DFT results

Formula & Symmetry & Case & Functional & Remark & Result \\
\hline
CeAu2Sn2 & I4/mmm & - & HSE06 & doubtful & electronic DOS in a window of about ±0.2 eV centered on the Fermi energy 0.251 states/eV per atom; maximum spin magnetic moment on a single atom 1.020 μB \\
HfNb3C3Si & R3m & - & r2SCAN & - & electronic DOS in a window of about ±0.2 eV centered on the Fermi energy 0.450 states/eV per atom \\
PtSbSe & Pmn2$_1$, orthorhombic & - & PBEsol & - & electronic DOS in a window of about ±0.2 eV centered on the Fermi energy 0.500 states/eV per atom; G$_{VRH}$ 32.30 GPa; VRH-averaged elastic modulus E 88.55 GPa; E − E(P213) 26.98 meV per atom; ν$_H$ 0.371; polycrystalline P-wave velocity 3.980 km/s \\
CoPd4In & Cmmm & - & vdW-DF-cx & - & electronic DOS in a window of about ±0.2 eV centered on the Fermi energy 0.993 states/eV per atom; spin polarisation of the electronic states near the Fermi level -63.23 %; maximum spin magnetic moment on a single atom 1.844 μB \\
Ag$_3$Pd$_3$InSb & Imm2, orthorhombic & - & rev-vdW-DF2 & - & electronic DOS in a window of about ±0.2 eV centered on the Fermi energy 0.378 states/eV per atom \\
WTaMoNi$_5$ & Cm, monoclinic & - & LDA & - & electronic DOS in a window of about ±0.2 eV centered on the Fermi energy 1.072 states/eV per atom \\
La$_2$Fe$_2$CoPtB$_4$ & C222, orthorhombic & uniaxial strain ε = +0.75% along [001] & r2SCAN & - & electronic DOS in a window of about ±0.2 eV centered on the Fermi energy 0.449 states/eV per atom; E$_{strain}$ 0.691 meV per atom; uniaxial stress (tension positive) 2.170 GPa \\
MoPt5Cu4 & P4/mmm & +2% biaxial strain in the (001) plane & LDA & - & electronic DOS in a window of about ±0.2 eV centered on the Fermi energy 0.789 states/eV per atom \\
Mn2CoInN & P4/mmm & - & SCAN & - & electronic DOS in a window of about ±0.2 eV centered on the Fermi energy 0.493 states/eV per atom; spin polarisation of the electronic states near the Fermi level -44.76 %; maximum spin magnetic moment on a single atom 3.363 μB \\
ScRh3B & Pm-3m & - & SCAN & - & electronic DOS in a window of about ±0.2 eV centered on the Fermi energy 0.605 states/eV per atom \\
Hf$_2$SSe$_3$ & Fmm2, orthorhombic & - & LDA & - & electronic DOS in a window of about ±0.2 eV centered on the Fermi energy 0.489 states/eV per atom \\
NiLi$_8$ & I4/mmm, tetragonal & - & r2SCAN & - & electronic DOS in a window of about ±0.2 eV centered on the Fermi energy 0.421 states/eV per atom \\
FeCo$_2$Zn & Fm$\bar{3}$m, cubic & - & HSE06 & - & electronic DOS in a window of about ±0.2 eV centered on the Fermi energy 0.487 states/eV per atom; spin polarisation of the electronic states near the Fermi level -51.92 %; G$_{VRH}$ 69.92 GPa; VRH-averaged elastic modulus E 176.0 GPa; C$_{11}$ 178.8 GPa; C$_{12}$ 92.96 GPa \\
Ni$_5$CuGa$_4$ & P4/mmm, tetragonal & biaxially strained by -0.8% in the (001) plane & PBEsol & - & electronic DOS in a window of about ±0.2 eV centered on the Fermi energy 0.473 states/eV per atom; mean in-plane stress σ$_∥$ (positive = tensile) -0.502 GPa \\
NbTi$_2$SSe$_5$ & P3m1, trigonal & +3% (0001) biaxial strain, out-of-plane dimension fixed & MS-PBEl & doubtful & electronic DOS in a window of about ±0.2 eV centered on the Fermi energy 0.438 states/eV per atom \\
half-Heusler UPtSn & - & - & r2SCAN & - & electronic DOS in a window of about ±0.2 eV centered on the Fermi energy 2.271 states/eV per atom; mean Fermi speed 0.694 10⁵ m/s; spin polarisation of the electronic states near the Fermi level 95.81 %; maximum spin magnetic moment on a single atom 1.978 μB \\
Ge$_6$Si$_3$C & R3m, rhombohedral & biaxially strained by +1.2% in the (0001) plane & vdW-DF & - & electronic DOS in a window of about ±0.2 eV centered on the Fermi energy 0.059 states/eV per atom \\
VPt & P4/nmm & - & r2SCAN & - & electronic DOS in a window of about ±0.2 eV centered on the Fermi energy 0.775 states/eV per atom; mean Fermi speed 3.771 10⁵ m/s \\
Co$_4$PtAl$_5$ & P4/mmm, tetragonal & biaxially strained by -0.8% in the (001) plane & optB88-vdW & - & electronic DOS in a window of about ±0.2 eV centered on the Fermi energy 0.322 states/eV per atom \\
Zr2PtNi & Amm2 & - & r2SCAN & - & electronic DOS in a window of about ±0.2 eV centered on the Fermi energy 0.518 states/eV per atom; mean Fermi speed 3.910 10⁵ m/s \\
TaNi$_2$B$_4$ & Immm, orthorhombic & at 4.5 gigapascals & r2SCAN+rVV10 & - & electronic DOS in a window of about ±0.2 eV centered on the Fermi energy 0.364 states/eV per atom \\
NdScOS2 & P4/nmm & - & PBEsol & - & electronic DOS in a window of about ±0.2 eV centered on the Fermi energy 1.247 states/eV per atom; spin polarisation of the electronic states near the Fermi level 95.15 %; maximum spin magnetic moment on a single atom 2.732 μB \\
Ni2PtAl3 & P3m1 & - & PBEsol & - & electronic DOS in a window of about ±0.2 eV centered on the Fermi energy 0.500 states/eV per atom \\
YRu$_3$Si$_2$ & P6/mmm, hexagonal & - & r2SCAN & doubtful & electronic DOS in a window of about ±0.2 eV centered on the Fermi energy 0.859 states/eV per atom \\
HfZr$_2$Se$_6$ & P$\bar{3}$m1, trigonal & - & r2SCAN & - & electronic DOS in a window of about ±0.2 eV centered on the Fermi energy 0.269 states/eV per atom \\
HfAlGa$_2$ & P4/mmm, tetragonal & - & MS-PBEl & - & electronic DOS in a window of about ±0.2 eV centered on the Fermi energy 0.413 states/eV per atom; mean Fermi speed 7.852 10⁵ m/s \\
AuCu$_2$Al$_3$ & P4/mmm, tetragonal & - & optB88-vdW & - & electronic DOS in a window of about ±0.2 eV centered on the Fermi energy 0.246 states/eV per atom \\
NpF4 & I41/amd & - & PBEsol & doubtful & electronic DOS in a window of about ±0.2 eV centered on the Fermi energy 1.277 states/eV per atom; spin polarisation of the electronic states near the Fermi level 100 % \\
ScLiAlSn & Pmmm, orthorhombic & - & OFR2 & - & electronic DOS in a window of about ±0.2 eV centered on the Fermi energy 0.286 states/eV per atom; mean Fermi speed 6.690 10⁵ m/s \\
Ti2ZrSe5Te & P3m1 & +3% biaxial strain in the (0001) plane, other dimensions held & optPBE-vdW & doubtful: the average over energy may be far from the value at the Fermi level itself, and can even change the other way & electronic DOS in a window of about ±0.2 eV centered on the Fermi energy 0.279 states/eV per atom \\
Ti$_4$Fe$_5$Ga & P4/mmm, tetragonal & - & r2SCAN & - & electronic DOS in a window of about ±0.2 eV centered on the Fermi energy 0.294 states/eV per atom \\
Ba$_4$AgP & P2/m, monoclinic & - & PBEsol & - & electronic DOS in a window of about ±0.2 eV centered on the Fermi energy 1.000 states/eV per atom \\